C₄H₁₂B₁₀O₄ (No. 2) | r2SCAN+rVV10 | distance to the next valence band 0.07 eV
Al₂Fe₇Sc₃ (No. 166) | DFT (r2SCAN) | shear modulus 72.7 GPa | Young's modulus 179 GPa | Poisson ratio 0.23 | density 5.48 g/cm³ | hydrostatic bulk modulus 112 GPa | universal anisotropy index 0.12
AcB₃H₁₂ (No. 226) | DFT (r2SCAN) | nearest neighbours (B–H) 1.22 Å | nearest neighbours (Ac–H) 2.56 Å
MgRh2Ga2 (P4/mbm) | DFT (r2SCAN) | electrons per atom (filled shells, Rh 4d) 8.5 | band centre from the Fermi level (filled shells, Rh 4d) -2.69 eV | electrons per atom (filled shells, Ga 4s) 1.1 | band centre from the Fermi level (filled shells, Ga 4s) -7.59 eV | electrons per atom (filled shells, Ga 4p) 2.3 | band centre from the Fermi level (filled shells, Ga 4p) -3.96 eV
K2TlPuF6 (P21/c) | r2SCAN+U | site moments (Pu) 4.37 μB
B₁₀FeTh₂ (No. 55) | DFT (r2SCAN) | absorption of a small sphere in water (400 to 700 nm) 12 μm²/μm³ | absorption of a small sphere in water (700 to 1350 nm) 8.7 μm²/μm³
IrO₆Y₂ (No. 14) | DFT (r2SCAN) | elastic constant (C46) 3.7 GPa
La₂N₄Pu (No. 55) | DFT (r2SCAN) | volume 16 Å³/atom
C₁₂H₁₀O₄ (No. 2) | r2SCAN+rVV10 | energy above hull 200 meV/atom | cohesive energy 5.21 eV/atom | density 1.54 g/cm³
ErPdP (Pnma) | DFT (r2SCAN) | colour CIELAB (L*) 73 | colour CIELAB (a*) 0.00 | colour CIELAB (b*) 1 | colour CIELAB (C*) 1
Cl₈H₂PtTl (No. 12) | r2SCAN+rVV10 | hole mass (at 5° from c) 4.8 m_e | hole mass (at 5° from the normal to the bc plane) 34 m_e | hole mass (along b) 34 m_e
C₅H₁₀Cl₃MoO₂ (No. 2) | hybrid DFT (HSE06) | theoretical band gap 2.8 eV
CsSrCuF6 (Imma) | DFT (r2SCAN) | hole mass (along c) 11 m_e | hole mass (along b) 17 m_e | hole mass (along a) 38 m_e
O₆PbSeW (No. 2) | DFT (r2SCAN) | mean Bader charge (Pb) 1.55 e | mean Bader charge (W) 3.08 e | mean Bader charge (Se) 2.10 e | mean Bader charge (O) -1.12 e
Cu₂InTi (No. 194) | DFT (r2SCAN) | formation energy -0.1 eV/atom
InPu₂Tc (No. 123) | DFT (r2SCAN) | sizes of spin moments (with spin-orbit coupling, Pu) 4.67 μB | sizes of spin moments (with spin-orbit coupling, Tc) 1.20 μB